Simulation summary

formula	symmetry	system	method	remark	result
CF2 adsorbed on fluorinated bixbyite Y2O3(111), with 3.1 bridging F per nm²	-	coverage 0.52 per nm², reacted: split into CF (on O and Y) and F (on Y), 1 C-F bond opened	r²SCAN+rVV10	not checked against measurements; other products may be lower	reactive adsorption energy from the gas (negative if exothermic) -3.30 eV
O vacancy with 2 added H atoms near the amorphous Al2O3/amorphous InGaZn4O7 interface	-	1.0 Å from interface 1 on the amorphous InGaZn4O7 side	r²SCAN	one site in one model; a lower structure may be missing; not checked against measurements	binding energy (positive if bound) relative to 2 free H atoms (charge +2 before and after) 5.32 eV
the gas-phase reaction ZnH(OiPr) → Zn + iPrOH	-	-	transition-state theory on CCSD(T)//PBE0-D3(BJ)	not checked against measurements	log10 of the high-pressure rate constant in s⁻¹ (200 °C) -14.7; log10 of the high-pressure rate constant in s⁻¹ (300 °C) -9.7; log10 of the high-pressure rate constant in s⁻¹ (400 °C) -6.1
amorphous InGaZnO4 of low density (5.53 g/cm³)	-	Ga atom (bonded to 4 O; 3.51 Å from the defect) at interstitial H (charge -1; as H on metal; nearest metals Zn at 1.6 Å, Ga at 2.0 Å, Zn at 3.0 Å, Zn at 3.1 Å and In at 3.2 Å)	r²SCAN	not checked against measurements; a learned potential made the glass; usually not the lowest form at this charge; without the cell's charged background, about 0.2 eV higher per unit of positive charge; with the core hole its sign may differ	initial-state Ga 1s binding-energy shift (relative to its element's mean in the defect-free film) -0.48 eV; initial-state Ga 1s binding-energy shift (relative to the same atom without the defect) -0.15 eV
the aqueous reaction H2O + Si(OH)(GeH3)(SiH3)2 → Si(OH)2(SiH3)2 + GeH4	-	undissociated molecules at 1 mol/L in pure water, no explicit solvent	ωB97M-V/C-PCM//B3LYP-D4	checked against only a few measurements	Gibbs energy of reaction at 25 °C -87.6 kJ/mol
N-doped asymmetric Σ75 (3 -4 0)/(2 -11 10) grain boundary (52.2°) in CsCl-type NiAl	-	lowest-energy structure located, 3.25 solutes per nm²	PBEsol + Landauer transport	the same calculation in r2SCAN missed its lab check on pure metals' clean boundaries; includes any change in the boundary's own structure; may depend on the cell's size; may not be converged	specific resistance added to the clean boundary's 0.264 fΩ m²
a single Al adatom at a B step (with a triangular microfacet), with Sb in every second site of its edge, of Al(111)	-	-	transition-state theory on r²SCAN+rVV10	this method missed its lab check on barriers; the added element's arrangement is assumed; only a scale, as the barrier is under 3 kT	rate per path of hopping on the terrace (100 °C) 3.1e+11 s⁻¹; rate per path of hopping on the terrace (250 °C) 6.2e+11 s⁻¹; rate per path of hopping on the terrace (400 °C) 9.2e+11 s⁻¹
ZnO (P63mc) with Al on 1.39% of the Zn sites (5.9×10²⁰ cm⁻³)	-	periodic array of neutral dopants, at the undoped r2SCAN lattice, no spin-orbit coupling	TASK on r²SCAN geometries	the same calculation in HSE06 missed its lab check	Fermi level above the valence band edge 2.837 eV; rise of the absorption edge 0.863 eV; optical effective mass of the electrons 0.399 m_e; unscreened plasma energy 1.43 eV
Rh	Fm-3m, #225	slip by 1/6[11-2] on the (111) plane, εzz = +3% (z ∥ plane normal), enthalpy at the corresponding fixed σzz	PBEsol on r²SCAN geometries	not checked against measurements	unstable stacking fault energy (relaxed only along the normal) 431 mJ/m²; fault energy after the whole slip (relaxed only along the normal) 207 mJ/m²
gas-phase ion-pair formation e⁻ + Mo(MeCp)(CO) → Mo(MeCp)⁻ + CO⁺ + e⁻	-	-	ωB97M-V//ωB97X-D3(BJ)	not checked against measurements; a ground state's spin is unsure	thermochemical threshold energy at 0 K 15.41 eV
AlCl3 adsorbed on amorphous HfO2 with 6.7 F per nm²	-	undissociated, 0.84 molecules/nm²	rev-vdW-DF2//r²SCAN+rVV10	not checked against measurements; one small patch, and a learned potential made the glass; counts from the monomer, though the vapour can be largely dimers; the surface is metastable, as it has a lower form	adsorption energy (negative if bound) -1.95 eV
free pair of neutral rhodium and tellurium atoms	-	lowest electronic state located, positive if the negative end points away from Te	scalar-relativistic r²SCAN	-	dipole moment (0.8 Å apart) 2.52 D; dipole moment (0.9 Å apart) 1.76 D; dipole moment (1 Å apart) 1.05 D; dipole moment (1.1 Å apart) 0.96 D; dipole moment (1.2 Å apart) 0.04 D; dipole moment (1.3 Å apart) 0.91 D
H absorbed interstitially just under the Si-terminated NiSi2(111) surface	-	5 H adatoms per cell (9.8 nm⁻²), the most weakly bound one moved to its preferred site between 2.58 and 5.16 Å deep while the rest remain adsorbed	rev-vdW-DF2	this method missed its lab check on pure metals	energy relative to H on the surface 1.54 eV
the gas-phase reaction V(NiPr2)4 → VH(NiPr2)3 + iPrN=CMe2	-	-	transition-state theory on ωB97M-V//PBE0-D3(BJ)	not checked against measurements	log10 of the high-pressure rate constant in s⁻¹ (200 °C) -9.7; log10 of the high-pressure rate constant in s⁻¹ (300 °C) -5.7; log10 of the high-pressure rate constant in s⁻¹ (400 °C) -2.9
amorphous oxide with a metal composition of In:Ga:Zn = 2:2:1	-	O atom (bonded to 3 In and 1 Ga; to 2 In and 1 Ga without the defect; 3.78 Å from the defect) at interstitial H (charge -1; as a hydroxyl; nearest metals In at 2.6 Å, In at 2.6 Å, In at 2.7 Å, Ga at 2.8 Å and In at 2.8 Å)	r²SCAN	not checked against measurements; a learned potential made the glass; it may ionize in a larger cell; metals trap two of the electrons, and in HSE06 such forms are almost never as stable as charge +1; without the cell's charged background, about 0.2 eV higher per unit of positive charge; with the core hole its sign may differ	initial-state O 1s binding-energy shift (relative to its element's mean in the defect-free film) 0.21 eV; initial-state O 1s binding-energy shift (relative to the same atom without the defect) -0.02 eV
clean C54-TiSi2(001) surface	-	inhibitor layer of aniline (bound by aniline → C6H6N* + H*), 1.57 nm² supercell	optB88-vdW//r²SCAN+rVV10	r2SCAN+rVV10 missed its lab check on layers' densities and losses; the full layer is bonded otherwise than a lone molecule; the slab has a lower form	reaction energy per added molecule (from 3.8 to 4.5 per nm²) -1.21 eV
pre-reactive complex in the gas-phase reaction of NbCl5 with CH3CH(CH3)OH forming Nb(CH3CH(CH3)O)Cl4 and HCl	-	singlet spin state	ωB97M-V//ωB97X-D3(BJ)	not checked against measurements	enthalpy at 298 K relative to the separated reactants -90.4 kJ/mol
Cl on Te's site in free-standing monolayer GaTe	-	-	rev-vdW-DF2	a lower bound, as the guest's own compounds aren't counted; not checked against measurements	formation energy when neutral (Ga-rich, with Cl from Cl2 gas) -0.49 eV; formation energy when neutral (Te-rich, with Cl from Cl2 gas) 0.09 eV
hydroxylated In2O3 (bixbyite) (111), 3.4 bridging OH/nm^2	-	reaction O-H* + SiMe3(NMe2) → O-SiMe3* + HNMe2 (first ligand exchange), 1.78 nm² surface cell	r²SCAN+rVV10	not checked against measurements	adsorption energy before reaction (negative if bound) -0.96 eV; reaction energy (from the separated reactants to the separated products) -0.24 eV; reaction energy (from the separated reactants to the separated products, at the best site found) -1.06 eV; reaction energy (from the separated reactants to the adsorbed products, before desorption) -0.77 eV; desorption energy of the gaseous product 0.53 eV
rutile TiO2 with 2 Al for Ti and 1 O vacancy in 8 formula units	-	lowest arrangement found, (110) film clamped to the lattice of RuO2, space group Cm	DD-PBE0 on r²SCAN+rVV10 geometries	not checked against measurements	theoretical band gap 3.78 eV
aqueous half-reaction [Ir(NH3)3(H2O)3]⁴⁺ + e⁻ ⇌ [Ir(NH3)3(H2O)3]³⁺	-	-	ωB97M-V/SMD//B3LYP-D4 with no outer waters and a literature proton hydration energy	this method missed its lab check; the method's mean absolute error on like measurements is 0.49 V	standard reduction potential vs SHE 3.26 V
C2H4NO2 monoanion in an aqueous medium	-	singlet; ligand, in any protonation state: glycinate	B3LYP-D4/C-PCM with no outer waters	-	highest harmonic wavenumber 3570 cm-1
4H-SiC	P63mc, #186	C-site Zr, substitutional site 2a, coordination number 4 with Si ligands, mean bond length at the site 1.89 Å	r²SCAN	-	distance from the Zr atom to its nearest neighbour, C (charge +1) 2.33 Å; displacement of the Zr atom from the lattice site (charge +1) 0.96 Å; distance from the Zr atom to its nearest neighbour, Si (charge 0) 2.30 Å; displacement of the Zr atom from the lattice site (charge 0) 0.96 Å; distance from the Zr atom to its nearest neighbour, C (charge -1) 2.30 Å; displacement of the Zr atom from the lattice site (charge -1) 0.98 Å
interstitial Ir in a-SiN:H with 20 at.% H	-	charge +1 e, most stable site in each amorphous cell, cell-averaged	r²SCAN	the glass is a bond-switching model	Bader charge of Ir -0.30 e; net spin moment 0 μB
a-Si3N4 surface bearing 4.3 NH2 groups and 4.3 NH groups per nm²	-	MoO2Cl2 adsorbed on a full inhibitor layer of acetylacetone (enol) (bound by Hacac + NH2* → C5H7O2* + NH3; 3.4 per nm²), 1.16 nm² supercell	transition-state theory on HSE06-D3(BJ)//r²SCAN+rVV10	not checked against measurements; one patch of a glass that a learned potential made; the slab has a lower form; with estimated vibrations	Arrhenius activation energy of molecular desorption (400 °C) 0.86 eV; log10 of the rate constant of molecular desorption in s⁻¹ (250 °C) 9.0; log10 of the rate constant of molecular desorption in s⁻¹ (400 °C) 10.9; log10 of the rate constant of molecular desorption in s⁻¹ (550 °C) 12.0
amorphous oxide of In and Zn in the atomic ratio 2:1	-	In atom (bonded to 5 O; 2.07 Å from the defect) at an O vacancy (charge +2; the missing O was bonded to 3 In and 1 Zn; nearest metals In at 2.1 Å, In at 2.2 Å, Zn at 2.3 Å, In at 2.7 Å and Zn at 3.2 Å)	LAK on r²SCAN geometries	such values missed their lab check, which had only other elements; a learned potential made the glass; includes a lasting rearrangement of the glass; the sign means little, as η is near 1	quadrupole coupling C_Q of ¹¹⁵In -320 MHz
layer of F adatoms on the Si-terminated (110) surface of Mo3Si	-	surface cell area 1.35 nm²	rev-vdW-DF2	the surface itself rearranges; may be far too high, as forms that rebuild the surface were set aside	work function (17.7 per nm²) 6.38 eV; mean Bader charge per adsorbate (17.7 per nm²) -0.82 e; work function (19.2 per nm²) 6.43 eV; mean Bader charge per adsorbate (19.2 per nm²) -0.82 e
one Ru atom on free-standing graphene with a divacancy whose 4 rim atoms are each terminated by one H	-	-	r²SCAN+rVV10	not checked against measurements; a trap on the path costs more to leave; leaving the opening costs more	barrier to pass through the sheet from where it lands 0.17 eV
V_O with added H near the a-SiO2/a-InGaZnO4 interface	-	6.4 Å from interface 1 on the amorphous InGaZnO4 side	HSE06	one site in one model; shallow levels aren't counted; the passivant doesn't stay bonded at the defect; includes a wider rearrangement of the stack	stable charge across the gap of amorphous InGaZnO4 3 e
amorphous In-Ga-Zn oxide (In:Ga:Zn = 10:1:1)	-	O atom (bonded to 4 In; 3.38 Å from the defect) at an O vacancy holding one H (charge +1; as H on metal; the missing O was bonded to 4 In; nearest metals In at 2.0 Å, In at 2.3 Å, In at 2.6 Å, In at 2.7 Å and Ga at 3.4 Å)	HSE06 on r²SCAN geometries	such values missed their lab check; a learned potential made the glass	quadrupole coupling C_Q of ¹⁷O 3.38 MHz
amorphous In-Ga-Zn oxide (In:Ga:Zn = 5:1:3)	-	Ga atom (bonded to 4 O at 1.80 to 1.86 Å), defect-free, quenched sample 2	LAK on r²SCAN geometries	such values missed their lab check; a learned potential made the glass	quadrupole coupling C_Q of ⁷¹Ga 13.0 MHz
amorphous Ga2O3	-	Ga atom (bonded to 5 O at 1.83 to 2.02 Å), defect-free, quenched sample 2	LAK on r²SCAN geometries	such values missed their lab check; a learned potential made the glass	quadrupole coupling C_Q of ⁷¹Ga -16.7 MHz